{"compound": "ordered ZrTa0.5Nb0.5O4F", "space_group": "P2, monoclinic", "system": "+2.25% biaxial strain in (001), no Poisson relaxation", "method": "DFT (PBEsol)", "remark": "without LO-TO splitting", "highest-frequency Γ mode without LO–TO splitting [cm⁻¹]": 865}
{"compound": "Na2TiCrS4", "space_group": "P2/m, monoclinic", "system": "in the unit cell of Na2TiCrSe4", "method": "DFT (r2SCAN)", "maximum local spin moment [Bohr magnetons]": 3.157}
{"compound": "Co3PtAl4", "space_group": "R3, rhombohedral", "method": "TM", "net magnetization [μB/atom]": 0.23}
{"compound": "ScKTe2", "space_group": "P-3m1, trigonal", "method": "PET-OMat-S (machine-learned potential)", "bulk modulus B0 [GPa]": 30}
{"compound": "SrMg2PtCd", "space_group": "I4mm, tetragonal", "system": "in the unit cell of SrMg2PtIn", "method": "DFT (r2SCAN)", "c-axis resistivity scaling figure of merit (ρ0λ) [10⁻¹⁶ Ω m²]": 15.34}
{"compound": "RhRu", "space_group": "Pm-3m, cubic", "method": "DFT (r2SCAN)", "crystal density [g cm⁻³]": 11.74, "⟨dNN⟩ [angstrom]": 2.656, "unit cell dimension a [angstrom]": 3.067, "mean distance between the ruthenium site and the 8 closest atoms [angstrom]": 2.656}
{"compound": "Y3InO", "space_group": "Pm-3m, cubic", "method": "HISS", "remark": "without LO-TO splitting", "highest-frequency Γ mode without LO–TO splitting [cm⁻¹]": 390}
{"compound": "SrLu2O4", "space_group": "Fd-3m, cubic", "method": "MACE-MPA-0 (machine-learned potential)", "volume [Å³/atom]": 15.9}
{"compound": "Cr3Si-type Mo3Sn", "system": "+1.6% equibiaxial strain in (110)", "method": "DFT (r2SCAN)", "crystal density [g cm⁻³]": 10.03, "⟨dNN⟩ [angstrom]": 2.627, "shortest bond length from Sn to its first coordination sphere [angstrom]": 2.829, "maximum first-shell bond length around tin [angstrom]": 2.884, "out-of-plane strain normal to (110) [%]": -1.286}
{"compound": "Ti3NbSi2", "space_group": "Cmmm, orthorhombic", "method": "SevenNet-l3i5 (machine-learned potential)", "formation energy from the elements [eV per atom]": -0.54}
{"compound": "Sn4STe3", "space_group": "R-3m", "system": "+2% uniaxial strain along [11-20]", "method": "DFT (LDA)", "E_strain [meV/atom]": 2.129, "uniaxial stress σ (positive in tension) [GPa]": 1.205}
{"compound": "CsVOBr4", "space_group": "C2, monoclinic", "method": "r²SCAN+D3(BJ)-ATM", "calculated energy gap [eV]": 0.92}